First-principles data

According to HSE (25% exact exchange in Si, 33% in Ge) defect energies in mass action, Ge, doped with 10^20.41 cm⁻³ Ga, grown at 700 °C has a log10 of the solid solubility limit in atoms/cm³ of 20.56.
According to VASP (PBEsol with hybrid band edges), BN (cubic, dopant Be, dopant density 10^18/cm³, growth temp. 900 °C, anion share 0) has a log10 of the solid solubility limit in atoms/cm³ of 13.73.
At the VASP (PBEsol with hybrid band edges) level, CuGaSe2:Mg ([Mg] = 10^19 cm⁻³, growth temperature 950 °C, anion share 1, Cu share 0.6) (remark: a lower limit) shows a log10 of the solid solubility limit in atoms/cm³ of 21.50.
At the HSE (33% exact exchange) defect energies in mass action level, lithium-doped CuBr with a dopant concentration of 10^19.4 cm⁻³, annealed at 200 °C after growth at 212 °C, an anion share of 1 and a hydrogen partial pressure of 10^−3 bar (remark: hydrogen from H2 or its compound with the anion, whichever gives it the lower chemical potential; a lower limit) shows a log10 of the solid solubility limit in atoms/cm³ of 21.50.
At the HSE (33% exact exchange) defect and phase energies in mass action level, Zn-doped GaAs (10^19.4 cm⁻³) grown at 1000 °C with an anion share of 0.5 shows a log10 of the solid solubility limit in atoms/cm³ of 20.24 and a chemical-potential supersaturation of -0.448 eV.
According to our DFT code (r2SCAN), CuGaO2:Mg ([Mg] = 10^20.45 cm⁻³, growth temperature 950 °C, anion share 0.66, Cu share 1) (remark: a lower limit) has a log10 of the solid solubility limit in atoms/cm³ of 21.50.
At the VASP (PBEsol with hybrid band edges) level, Li-doped Cu2O (10^20.7 cm⁻³) grown at 1100 °C with an anion share of 0.75 shows a log10 of the solid solubility limit in atoms/cm³ of 21.24.
According to VASP (PBEsol with hybrid band edges), CuInSe2:Li ([Li] = 10^17.2 cm⁻³, growth temperature 600 °C, anion share 1, Cu share 0.8) (remark: a lower limit) has a log10 of the solid solubility limit in atoms/cm³ of 21.50.